DFT results

DFT-HSE06 run on Ge(001) with an overlayer of GeO2, Ge atom (bonded to 3 O at 1.76 Å and 1 Ge at 2.42 Å; 0.3 Å into the amorphous GeO2 from the interface) in a stack (remark: one small model of the interface) finished: ground-state intrinsic atomic orbital charge q_IAO of Ge = 1.30 e